First-principles data

r²SCAN predicts that Si diffusion along the coincidence interface of Cu(111) with Si-terminated 3C-SiC(111) (13:9 lattice match, 13.9° rotation, strains of -1.4% and -1.4% in SiC) (remark: this method missed its lab check; an idealized interface) has a migration energy of the Si–vacancy pair on Cu sites along [1̄01] of 0.97 eV and a migration energy of the Si–vacancy pair on Cu sites along [12̄1] of 0.97 eV.